Simulation summary

DFT (r2SCAN) gives ZnAl2SnN4 (Pm) a crystallographic density Dx of 5.118 g/cm3, a mean nearest-neighbour distance of 1.918 angstrom, a unit-cell parameter a of 5.283 angstrom, a b of 3.237 angstrom, a lattice parameter c of 5.579 angstrom and a β angle of the conventional unit cell of 90.01 °.